La2O2Te [P-3m1, no. 164] / r²SCAN+rVV10 / magnetic moment per atom: 0.00 Bohr magnetons per atom
CsCuCd2Se3 [P4_2/mmc, no. 131] / r²SCAN+rVV10 / magnetic moment per atom: 0.00 Bohr magnetons per atom
Rb2V2OS2 [I4/mmm, no. 139] / r²SCAN+rVV10 / magnetic moment per atom: 0.00 Bohr magnetons per atom
ThTiSiO6 [Cm, no. 8] / r2SCAN meta-GGA / magnetic moment per atom: 0.00 Bohr magnetons per atom
CuZn(OH)4 [P2_1, no. 4] / r²SCAN+rVV10 / magnetic moment per atom: 0.00 Bohr magnetons per atom
LiCuFe2S4 [Fmm2, no. 42] / r2SCAN meta-GGA / magnetic moment per atom: 0.00 Bohr magnetons per atom
NaH4BO4 [I4_1/a, no. 88] / r²SCAN+rVV10 / magnetic moment per atom: 0.00 Bohr magnetons per atom
SbF5 [P-1, no. 2] / r²SCAN+D4 / magnetic moment per atom: 0.00 Bohr magnetons per atom
SrFeO4 [I4_1/a, no. 88] / r²SCAN+U+rVV10 / magnetic moment per atom: 0.00 Bohr magnetons per atom
WSF4 [I4mm, no. 107] / r²SCAN+U+rVV10 / magnetic moment per atom: 0.00 Bohr magnetons per atom
NaSi6 [Cmcm, no. 63] / r2SCAN meta-GGA / magnetic moment per atom: 0.00 Bohr magnetons per atom
MgMnPF [P4/nmm, no. 129] / r2SCAN meta-GGA / magnetic moment per atom: 0.00 Bohr magnetons per atom
Zn3Fe9O16 [P-4m2, no. 115] / r²SCAN+U / magnetic moment per atom: 0.00 Bohr magnetons per atom
CdMnO2 [C2/m, no. 12] / r²SCAN+U / magnetic moment per atom: 0.00 Bohr magnetons per atom
RbBeP [Pmn2_1, no. 31] / r²SCAN+rVV10 / magnetic moment per atom: 0.00 Bohr magnetons per atom
LiTi5Sn3 [P-62m, no. 189] / GGA-PBE / magnetic moment per atom: 0.00 Bohr magnetons per atom
La5Pb3Br [P6_3/mcm, no. 193] / GGA-PBE / magnetic moment per atom: 0.17 Bohr magnetons per atom
CaCl2 [Pnma] / GGA-PBE / magnetic moment per atom: 0.00 Bohr magnetons per atom
Ni2BeSi2 [P3m1, no. 156] / r2SCAN meta-GGA / magnetic moment per atom: 0.00 Bohr magnetons per atom
LuWN3 [C2/c, no. 15] / r²SCAN+rVV10 / magnetic moment per atom: 0.00 Bohr magnetons per atom
SrTh2I6 [C2/m, no. 12] / r²SCAN+rVV10 / magnetic moment per atom: 0.00 Bohr magnetons per atom
BaPb [Cmcm, no. 63] / r2SCAN meta-GGA / magnetic moment per atom: 0.00 Bohr magnetons per atom
K2AlH5 [P4/mmm, no. 123] / r2SCAN meta-GGA / magnetic moment per atom: 0.00 Bohr magnetons per atom
La2InSe4Br [Pbam, no. 55] / r2SCAN meta-GGA / magnetic moment per atom: 0.00 Bohr magnetons per atom
FeRhO3 [R3m, no. 160] / r²SCAN+U / magnetic moment per atom: 0.00 Bohr magnetons per atom
BaCa(CO3)2 [P21/m] / r2SCAN meta-GGA / magnetic moment per atom: 0.00 Bohr magnetons per atom
Ni9Si4B2 [I-42m, no. 121] / r2SCAN meta-GGA / magnetic moment per atom: 0.00 Bohr magnetons per atom
SnNF [P4/nmm, no. 129] / r2SCAN meta-GGA / magnetic moment per atom: 0.00 Bohr magnetons per atom
K2CuMnCl6 [Pbam, no. 55] / r²SCAN+rVV10 / magnetic moment per atom: 0.40 Bohr magnetons per atom
CaCuN [I4/mmm] / r2SCAN meta-GGA / magnetic moment per atom: 0.00 Bohr magnetons per atom
KAs4O6F [P6mm, no. 183] / r²SCAN+rVV10 / magnetic moment per atom: 0.00 Bohr magnetons per atom
CrWI6 [R3, no. 146] / r²SCAN+rVV10 / magnetic moment per atom: 0.75 Bohr magnetons per atom